First-principles data

Task: estimate the LDA result for CaMg3Ta2N6 [P1] (remark: doubtful).
Answer: orientationally averaged effective hole mass (harmonic average) 2.117 m_0

Task: estimate the r²SCAN+D3(BJ) result for KYSeS [C2/m].
Answer: orientationally averaged effective hole mass (harmonic average) 0.537 m_0

Task: estimate the LDA result for orthorhombic Al2S2Se [Imm2].
Answer: orientationally averaged effective hole mass (harmonic average) 0.740 m_0

Task: estimate the PBEsol result for trigonal BaSbAsO6 [P312] (remark: doubtful).
Answer: orientationally averaged effective hole mass (harmonic average) 3.196 m_0

Q: What does PBEsol give for monoclinic Ba2SrCaSe4 [P2/m]?
A: The orientationally averaged effective hole mass (harmonic average) is 0.441 m_0, the Voigt–Reuss–Hill shear modulus is 25.90 GPa, the Hill Young's modulus EH is 64.91 GPa, the Hill-averaged Poisson ratio is 0.253 and the polycrystalline P-wave velocity is 4.049 km/s.

Task: estimate the SG4 result for monoclinic AlGaSe2 [Cm].
Answer: orientationally averaged effective hole mass (harmonic average) 0.756 m_0

Q: What does r2SCAN give for orthorhombic Sc6AlN7 [Immm]?
A: The orientationally averaged effective hole mass (harmonic average) is 0.371 m_0.

Q: What does r2SCAN give for tetragonal Ag2ZnSiTe4 [I-4]?
A: The orientationally averaged effective hole mass (harmonic average) is 0.241 m_0.

Task: estimate the TASK result for cubic RbPN2 [Fd-3m] (remark: doubtful).
Answer: orientationally averaged effective hole mass (harmonic average) 0.630 m_0

Q: What does r2SCAN give for cubic BaCaScTaO6 [F-43m] (remark: doubtful)?
A: The orientationally averaged effective hole mass (harmonic average) is 1.318 m_0.

Q: What does GLLB-SC give for rhombohedral Y2CS [R3m] (remark: doubtful)?
A: The orientationally averaged effective hole mass (harmonic average) is 0.578 m_0.

Task: estimate the PBEsol result for orthorhombic B3NP2 [Imm2].
Answer: orientationally averaged effective hole mass (harmonic average) 0.283 m_0, Voigt–Reuss–Hill shear modulus 189.8 GPa, Hill Young's modulus EH 436.3 GPa, Hill-averaged Poisson ratio 0.149 and HV (empirical estimate) 28.65 GPa

Q: What does r2SCAN give for tetragonal CsCaTlF4 [I4mm]?
A: The orientationally averaged effective hole mass (harmonic average) is 1.716 m_0.

Q: What does r2SCAN give for triclinic MgBi4O8 [P-1]?
A: The orientationally averaged effective hole mass (harmonic average) is 1.254 m_0.

Q: What does r²SCAN+rVV10 give for monoclinic Sr2CaWO6 [C2/m]?
A: The orientationally averaged effective hole mass (harmonic average) is 3.048 m_0.

Q: What does mBEEF give for HgIn2TeSe3 [Cm] (remark: doubtful)?
A: The orientationally averaged effective hole mass (harmonic average) is 0.301 m_0.

Q: What does PBEsol give for cubic Rb3PSe4 [I-43m]?
A: The orientationally averaged effective hole mass (harmonic average) is 1.352 m_0, the second-order elastic constant C11 is 31.06 GPa, the second-order elastic constant C12 is 5.36 GPa and the second-order elastic constant C44 is -4.11 GPa.

Task: estimate the PBEsol result for monoclinic Ca4Sn2SeO7 [Pm] (remark: doubtful).
Answer: orientationally averaged effective hole mass (harmonic average) 0.359 m_0

Q: What does PBEsol give for monoclinic Li5VO5 [C2/m] (remark: doubtful)?
A: The orientationally averaged effective hole mass (harmonic average) is 1.466 m_0.

Q: What does r²SCAN+D3(BJ)-ATM give for Zn2GeSiN4 [I-4] (remark: doubtful)?
A: The orientationally averaged effective hole mass (harmonic average) is 1.289 m_0.

Task: estimate the LDA result for tetragonal K2Ca2BiAs [P4mm] (remark: doubtful).
Answer: orientationally averaged effective hole mass (harmonic average) 2.005 m_0

Q: What does r2SCAN give for tetragonal In4Ga3AlP8 [P-4m2]?
A: The orientationally averaged effective hole mass (harmonic average) is 0.225 m_0.

Q: What does PBEsol give for orthorhombic Zn5S3SeTe [Imm2] (remark: doubtful)?
A: The orientationally averaged effective hole mass (harmonic average) is 0.468 m_0.

Task: estimate the mBJ result for trigonal NaLi2InP2 [P-3m1] (remark: doubtful).
Answer: orientationally averaged effective hole mass (harmonic average) 0.921 m_0

Q: What does r2SCAN give for CsAgCdO2 [C2/m]?
A: The orientationally averaged effective hole mass (harmonic average) is 1.532 m_0.

Task: estimate the MS-PBEl result for monoclinic ScNbO4 (scandium niobate) [C2/m].
Answer: orientationally averaged effective hole mass (harmonic average) 6.050 m_0

Task: estimate the r²SCAN+D3(BJ)-ATM result for monoclinic Na2La2SeS3 [Cm].
Answer: orientationally averaged effective hole mass (harmonic average) 1.164 m_0

Q: What does r²SCAN+D3(BJ) give for cubic Ba3GeS5 [P-43m]?
A: The orientationally averaged effective hole mass (harmonic average) is 1.014 m_0.

Task: estimate the HSE06 result for rhombohedral K3Sc2AlSb3H3 [R3] (remark: doubtful).
Answer: orientationally averaged effective hole mass (harmonic average) 2.985 m_0

Q: What does EV93 give for tetragonal LiAlS2 (lithium aluminum disulfide) [I-42d]?
A: The orientationally averaged effective hole mass (harmonic average) is 0.852 m_0.

Q: What does mBEEF give for trigonal Cs2RbI3 [P-3m1]?
A: The orientationally averaged effective hole mass (harmonic average) is 1.558 m_0.

Task: estimate the PBEsol result for tetragonal LuSi2TaO8 [I-4m2] (remark: doubtful: two programs disagree under PBEsol).
Answer: orientationally averaged effective hole mass (harmonic average) 5.135 m_0